DFT results

formula, space group, method, remark, mixing enthalpy with respect to Fm-3m PtSn2 and Fm-3m PtAl2 [meV per atom]
PtAlSn, F-43m, TPSS, doubtful: it includes the strain energy of another functional's geometry, 15.68
Pt4Al7Sn, P-43m, r2SCAN-L, -, 20.55